At the r2SCAN+rVV10 with HSE06 band edges level, the cubic Li2Se (111)/hexagonal WSe2 (0001) interface shows an Ev(Li2Se) - Ev(WSe2) of -0.139 eV and an Ec(Li2Se) - Ec(WSe2) of 2.12 eV.
According to r2SCAN+rVV10, cubic Sc2O3 (100) with an orthorhombic Pb3O4 (100) overlayer has an ideal work of separation (W_sep) of 1.44 J m⁻², a shortest distance across the interface of 2.07 angstrom and a dipole potential step across the interface of 0.141 eV.
At the r2SCAN+rVV10 level, monoclinic Cu2SnS3 (010) with an orthorhombic GdAlO3 (001) overlayer shows an ideal work of separation (W_sep) of 1.39 J m⁻², a shortest distance across the interface of 2.06 angstrom and a dipole potential step across the interface of -1.45 eV.
At the r2SCAN+rVV10 level, I41/amd Sn(100) on P42/mnm CrO2(110) shows an ideal work of separation (W_sep) of 1.96 J m⁻², a shortest distance across the interface of 2.13 angstrom and a contact potential difference Φ(Sn) − Φ(CrO2) of -2.05 eV.
At the r2SCAN+rVV10 with HSE06 band edges level, Fm-3m VN(100) on Fm-3m Cs2PbCl6(100) (remark: this method failed a lab check: a barrier's change between two metals on one substrate) shows an n-type Schottky barrier height of 0.530 eV and a p-type Schottky barrier height of 1.89 eV.
At the r2SCAN+rVV10 level, monoclinic SrBiO3 (10-1) with a hexagonal Hf (0001) overlayer shows a shortest distance across the interface of 2.06 angstrom and a dipole potential step across the interface of 1.13 eV.
According to HSE06+SOC, the interface of GaSb with AlGaSb (Al content 12.5%) grown on GaAs0.0625Sb0.9375(001) has an Ec(Al0.125Ga0.875Sb) - Ec(GaSb) of 0.0667 eV, an Ev(GaSb) - Ev(Al0.125Ga0.875Sb) of 0.0598 eV, a theoretical band gap Eg of GaSb of 0.610 eV and a theoretical band gap Eg of Al0.125Ga0.875Sb of 0.737 eV.
At the HSE06 with r2SCAN's spin-orbit shift level, LaOCl on arsenene shows a theoretical band gap Eg of arsenene of 2.12 eV and a theoretical band gap Eg of LaOCl of 5.90 eV.